DFT results

With HSE06-D3(BJ)//r2SCAN+rVV10 with a ωB97M-V cluster correction, we obtain for the etch step (*O)SiF3 + Cl(g) → *O• + SiClF3(g) (Cl• breaking the last Si-O back bond, from the Si side; once the site has reacted with 1 HF) on (0001) surface of α-quartz SiO₂ with 9.7 F per nm² (1.44 nm² cell) (remark: r2SCAN+rVV10 missed its lab check on barriers; semilocal DFT tends to lower or remove radicals' barriers; without the halogen atom's spin-orbit coupling) a ΔE_TS (relative to the separated reactants) of 1.60 eV.

With r2SCAN on r2SCAN+rVV10 geometries, we obtain for the reaction As-As + HF → As-F + H-As of one molecule with one As-As bond in As₂Se₃ with an amorphous structure (at one 2.57 Å bond picked for a low transition state, with the attacked As bonded to 2 Se and 1 As, and the leaving As to 2 Se and 1 As at angles of 93° and 104° to the bond) (remark: barely checked against measurements; a learned potential made the glass; other bonds change too; probably about 0.2 eV too low, to judge by coupled cluster on molecules; the highest of 2 saddles) a transition state energy E_TS (referenced to the free gas and pristine glass) of 1.01 eV and an activation energy relative to the molecule's lowest-energy state next to the bond of 1.21 eV.

With r2SCAN+rVV10, we obtain for the reaction Si-Si + HCl → Si-Cl + H-Si of one molecule with one Si-Si bond in a-SiO_x with x = 1.5 (simulation cell: Si₄₄O₆₆) (at one 2.33 Å bond picked as typical, with the attacked Si bonded to 3 O and 1 Si, and the leaving Si to 1 O and 3 Si at angles of 104°, 108° and 114° to the bond) (remark: barely checked against measurements; the glass is a bond-switching model; other bonds change too; probably about 0.2 eV too low, to judge by coupled cluster on molecules) a transition state energy E_TS (referenced to the free gas and pristine glass) of 1.53 eV and an activation energy relative to the molecule's lowest-energy state next to the bond of 1.76 eV.

Calculations on the reaction O-AlMe(OiPr)* + O3 → O-AlMe(OCMe2-OOOH)* (oxidant's insertion; following O-H* + AlMe2(OiPr) → O-AlMe(OiPr)* + CH4; the grafted Al is bonded to one O and one OH of the surface) on hydroxylated α-Al2O3(0001), with 15.3 bridging OH per nm² (1.37 nm² cell) with ωB97M-V//r2SCAN+rVV10 (remark: not checked against measurements; a barrierless path may exist; a higher saddle may lie on the way; a lower path may exist; a spin crossing wasn't calculated; one determinant describes ozone poorly) yield an energy of the transition state above the separated reactants of 0.12 eV and a barrier for the reverse reaction of 2.91 eV.

Calculations on the reaction Si-O + NH3 → Si-NH2 + H-O of one molecule with one Si-O bond in TiSi₂O₆ with an amorphous structure (at one 1.66 Å bond picked for a low transition state, with the attacked Si bonded to 4 O, and the leaving O to 1 Si and 1 Ti at an angle of 142° to the bond) with rev-vdW-DF2 on r2SCAN+rVV10 geometries (remark: barely checked against measurements; a learned potential made the glass; other bonds change too; probably about 0.2 eV too low, to judge by coupled cluster on molecules; the search is unsure in glasses with a metal; the highest of 2 saddles; counted from a lower form of the glass) yield a transition state energy E_TS (referenced to the free gas and pristine glass) of -0.14 eV.

With PBE0-D3(BJ) on r2SCAN+rVV10 geometries, we obtain for the reaction Si-Si + HBr → Si-Br + H-Si of one molecule with one Si-Si bond in a-SiO_x with x = 1.75 (simulation cell: Si₄₀O₇₀) (at one 2.32 Å bond picked for a low transition state, with the attacked Si bonded to 3 O and 1 Si, and the leaving Si to 3 O and 1 Si at angles of 104°, 114° and 115° to the bond) (remark: barely checked against measurements; the glass is a bond-switching model; other bonds change too; probably about 0.2 eV too low, to judge by coupled cluster on molecules) a transition state energy E_TS (referenced to the free gas and pristine glass) of 0.91 eV and an activation energy relative to the molecule's lowest-energy state next to the bond of 1.34 eV.

With rev-vdW-DF2 on r2SCAN+rVV10 geometries, we obtain for the reaction Si-CH3 + CH3OH → Si-OCH3 + CH4 of one molecule with one Si-CH3 bond in p-OSG (SiCOH) with 2 CH3 per 3 Si (cell composition Si₂₇C₁₈O₄₅H₅₄) (mean over 3 typical bonds) (remark: barely checked against measurements; the glass is a bond-switching model; probably about 0.2 eV too low, to judge by coupled cluster on molecules) a transition state energy E_TS (referenced to the free gas and pristine glass) of 1.62 eV and an activation energy relative to the molecule's lowest-energy state next to the bond of 2.10 eV.

With r2SCAN on r2SCAN+rVV10 geometries, we obtain for the reaction Si-H + HCl → Si-Cl + H2 of one molecule with one Si-H bond in hydrogenated amorphous silicon, with 10% H (modelled as H12Si108) (at one 1.5 Å bond picked as typical, with the attacked Si bonded to H at 1.50, Si at 2.33, Si at 2.35 and Si at 2.48 Å, and the leaving H to 1 Si) (remark: barely checked against measurements; a learned potential made the glass; some cells of the glass have a lower form; probably about 0.2 eV too low, to judge by coupled cluster on molecules) a transition state energy E_TS (referenced to the free gas and pristine glass) of 1.35 eV.

With PBE0-D3(BJ) on r2SCAN+rVV10 geometries, we obtain for the reaction Si-O + HCl → Si-Cl + H-O of one molecule with one Si-O bond in La₂Si₂O₇ with an amorphous structure (at one 1.69 Å bond picked as typical, with the attacked Si bonded to 4 O, and the leaving O to 2 Si and 1 La at angles of 90° and 135° to the bond) (remark: barely checked against measurements; a learned potential made the glass; other bonds change too; probably about 0.2 eV too low, to judge by coupled cluster on molecules; the search is unsure in glasses with a metal; the highest of 3 saddles; leaves out any barrier to the bond's final parting; includes a lasting rearrangement of the glass) a transition state energy E_TS (referenced to the free gas and pristine glass) of 3.38 eV.

With PBE0-D3(BJ) on r2SCAN+rVV10 geometries, we obtain for the reaction P=O + HCl → P(Cl)-OH of one molecule with one P=O bond in phosphosilicate glass with one P to eight Si (modelled as Si32P4O74) (at one 1.45 Å bond picked as typical, with the attacked P bonded to O at 1.45, O at 1.57, O at 1.57 and O at 1.58 Å, and the double bond's O to 1 P) (remark: barely checked against measurements; the glass is a bond-switching model; probably about 0.2 eV too low, to judge by coupled cluster on molecules) a transition state energy E_TS (referenced to the free gas and pristine glass) of 1.13 eV and an activation energy relative to the molecule's lowest-energy state next to the bond of 1.33 eV.

Calculations on the reaction Si-O + HCl → Si-Cl + H-O of one molecule with one Si-O bond in amorphous Hf2Si2O5N2 (at one 1.61 Å bond picked for a low transition state, with the attacked Si bonded to 3 O and 1 N, and the leaving O to 2 Si at an angle of 176° to the bond) with rev-vdW-DF2 on r2SCAN+rVV10 geometries (remark: barely checked against measurements; a learned potential made the glass; probably about 0.2 eV too low, to judge by coupled cluster on molecules; the search is unsure in glasses with a metal; the attacked bond doesn't fully break; a higher saddle may lie on the way) yield a transition state energy E_TS (referenced to the free gas and pristine glass) of 0.97 eV.